Simulation summary

Si1−xGex (x = 0.53125)/Si, (001) orientation, at the in-plane lattice constant of Si
functional: HSE06+SOC
CBO (Si relative to Si0.46875Ge0.53125): -0.186 eV
VBO (Si0.46875Ge0.53125 relative to Si): 0.550 eV
calculated band gap of Si0.46875Ge0.53125: 0.758 eV
calculated band gap of Si: 1.12 eV

AlAs/In0.375Ga0.625As0.1875P0.8125, (001) orientation, at the in-plane lattice constant of GaAs
functional: HSE06+SOC
CBO (In0.375Ga0.625As0.1875P0.8125 relative to AlAs): 0.000685 eV
VBO (AlAs relative to In0.375Ga0.625As0.1875P0.8125): -0.206 eV
calculated band gap of AlAs: 1.97 eV
calculated band gap of In0.375Ga0.625As0.1875P0.8125: 1.77 eV